[PBEsol] trigonal LiYbCu2P2(10-10) surface (P-3m1, No. 164), 10.2 Å film: DOS near EF (about ±0.2 eV) = 1.043 states/eV per atom
[HISS] orthorhombic Mg2ZnS2Se(110) surface (Cmc2_1, No. 36), 12.0 Å film: E_vac − E_CBM = 2.99 eV
[LDA] cubic Pt3Au (Pm-3m, No. 221), copper substituting for gold (Cu_{Au}), 1 in 8: DOS near EF (about ±0.4 eV) = 1.093 states/eV per atom
[r2SCAN] triclinic In5Ga2As7 (P1, No. 1), neutral indium on the arsenic site (In_{As}) (site 4 of 7), 28-atom cell, from the pure elements (remark: doubtful): defect formation energy = 2.32 eV
[HSE06] monoclinic NaMn3O6 (C2/m, No. 12), sulfur substituting for oxygen (S_{O}) (site 1 of 2), 1 in 18: calculated largest eigenvalue gap in the neighborhood of the Fermi level = 0.989 eV, calculated ε(lowest unoccupied) − ε(highest occupied) = 0.000 eV, total magnetization of the cell = 24 Bohr magnetons, highest spin moment of any atom = 2.956 Bohr magnetons
[PBEsol] monoclinic MgCd2STe2(010) surface (Cm, No. 8), 11.0 Å film: calculated VBM–CBM gap = 1.79 eV
[HSE06] orthorhombic LaCuIn3 (Fmm2, No. 42): DOS near EF (about ±0.4 eV) = 0.286 states/eV per atom, Voigt–Reuss–Hill shear modulus = 32.39 GPa, aggregate Young's modulus Y (VRH) = 83.51 GPa, isotropic Poisson ratio (VRH) = 0.289, polycrystalline longitudinal sound velocity = 3.805 km/s, transverse elastic wave velocity in the polycrystal = 2.072 km/s
[BEEF-vdW] monoclinic GdCoC2 (Cc, No. 9): magnetic moment = 1.75 μ_B/atom
[PBEsol] tetragonal ordered Rb0.5K0.5HI2 (I422, No. 97): formation energy = -0.93 eV atom⁻¹
[SG4] rhombohedral V11W2 (R-3m, No. 166): DOS near EF (about ±0.4 eV) = 0.985 states/eV per atom
[r2SCAN+rVV10] rhombohedral BaPb3(0001) surface (R-3m, No. 166), 22.9 Å film: workfunction = 3.08 eV
[HSE06] TiAl12 (Im-3), (001) surface, 3.8 Å film: workfunction = 4.23 eV
[WC] tetragonal ordered Cd0.2Zn0.8O(100) surface (I-4, No. 82), 14.7 Å film: ionization energy = 5.80 eV
[HISS] trigonal Y3IrPdAgIn3 (P3, No. 143): DOS near EF (about ±0.4 eV) = 0.399 states/eV per atom
[PET-MAD-S 1.6+D3(BJ) (machine-learned potential)] monoclinic Al3B5N5P3 (Cm, No. 8), ultrathin sheet, 2 layers: energy of cleavage = 0.33 J/m²
[r2SCAN+SOC] D022 TiAl3 (I4/mmm), W substituting for Ti, 1 in 9: substitution energy E_sub = 0.80 eV
[PBEsol] tetragonal BaPt2Ga2 (I4/mmm, No. 139), neutral interstitial barium (Ba_{i}), 25-atom cell, from the pure elements (remark: doubtful: the cell, or its vacuum, may be too small for this result): defect formation energy = 2.05 eV
[rMS-RPBEl] Al5PAsSb3 (R3m), Ge substituting for Al (next to 3 P and 1 Sb), 1 in 20 (remark: doubtful: it includes the strain energy of another functional's geometry): substitution energy E_sub = 1.53 eV
[HSE06] trigonal InGa4BP6 (P3m1, No. 156), tin substituting for phosphorus (Sn_{P}) (site 5 of 6), 1 in 24: calculated ε(lowest unoccupied) − ε(highest occupied) = 0.000 eV
[r2SCAN-L] Pt2Pd9Ag (P4/mmm), neutral Ag-on-Pd antisite (site 4 of 4), 24-atom cell: DOS near EF (about ±0.4 eV) = 1.438 states/eV per atom
[r2SCAN] orthorhombic Sc2SbSe(001) surface (Pnma, No. 62), 6.7 Å film: DOS near EF (about ±0.2 eV) = 1.187 states/eV per atom
[r2SCAN0] tetragonal LiAg3Cl4 (I-42m, No. 121): optical transition energy (median) = 11.34 eV
[HSE06+BSE] orthorhombic IrPTe(001) surface (Pbca, No. 61), 6.1 Å film: binding energy of the first direct exciton = 0.383 eV
[SevenNet-0 (machine-learned potential)] orthorhombic Sc2PAsO8 (Cmmm, No. 65): volume = 10.3 Å3/atom